Computed values

r²SCAN+DMFT at 600 K with no U on the anions and a fixed double counting gives FN2Ti2 in #139 (double counting: fixed, bands: r2scan, kelvin: 600, wavelength: 633) a paramagnetic gap from the DMFT optics calculation of 0.0 eV, a DMFT reflectance at 633 nm of 18 %, an α_DMFT(λ = 633 nm) of 18.3 per μm, a ratio of DMFT to DFT optical spectral weight up to 0.5 eV of 89 %, a solar absorptance α_s of the smooth metallic surface (DMFT) of 64 % and a DMFT-calculated visible light transmission (VLT) through a 10 nm metal layer of 74 %.
r²SCAN gives the (100) surface plane of O4Sr2Zr in #61 a specific surface energy of 1.01 J m⁻².
r²SCAN predicts that Pd2As in P-62m has a calculated density of 10.18 g cm⁻³, an energy relative to competing phases of 14 meV/atom, an E_coh of 4.05 eV atom⁻¹ and a DOS at E_F of 0.54 per eV per atom. When it is measured, the density is 10.33 g/cm³ (β, Fe2P type (C22), directly measured density).
r²SCAN+U predicts that the (010) surface plane of Ni3O4 in #65 (remark: may be polar) has a specific surface energy of 1.37 J m⁻².
HSE06 predicts that Cs2MgHg2Te4 in C2/c has a computed direct gap E_g^dir of 2.24 eV and a computed band gap with SOC of 1.89 eV.
r²SCAN gives the (031) surface of Ta8MoGa2Ge in Cccm a specific surface energy of 2.20 J m⁻².
PBEsol with the coupling to phonons, with spin-orbit coupling gives Ac3ThBi4 in Pm-3m a γ (with SOC) of 9.25 mJ/(mol K²).
r²SCAN predicts that BeMg4O25Si10 in #13 has an atomic volume of 14.0 Å3/atom.
r²SCAN gives AlGe3Mo3Si2 in #1 a formation energy of -0.26 eV atom⁻¹.
r²SCAN predicts that AlI3La2 in #187 (remark: the magnetic order is undecided) has a largest atom-resolved magnetic moment of 0.38 μ_B, a spontaneous magnetization of 0.06 T, an absolute spin polarisation at the Fermi level of 35 % and an energy by which FM order is favored over the best competing order of 0.0 meV per magnetic atom.
r²SCAN predicts that the (110) surface of Li2PdAg in Fm-3m has a specific surface energy of 0.85 J m⁻².
r²SCAN+rVV10 predicts that Co2CuN5P2 in #36 has a spin-phonon shift Δω_s-ph at q = 0 of 27 cm⁻¹ and a lowest q = 0 optical vibrational frequency among the two magnetically ordered states of 90 cm⁻¹.
r²SCAN predicts that the (210) surface plane of HgPt2Sb in #57 has a specific surface energy of 0.79 J m⁻².
r²SCAN with the gap of HSE06, with independent particles predicts that Fe7O12Ta in #1 (gap: HSE06) has a thickness giving an optical density (OD) of 3 at a wavelength of 193 nm of 83 nm, a film refractive index at 193 nm of 2.05 and a 193 nm k value of the film of 1.26.
r²SCAN+rVV10 predicts that WSeS in P-6m2 has a formation energy of -0.75 eV atom⁻¹.
r²SCAN+rVV10 predicts that CdIn2P4Sn in #82 has an atomic volume of 25.3 Å3/atom.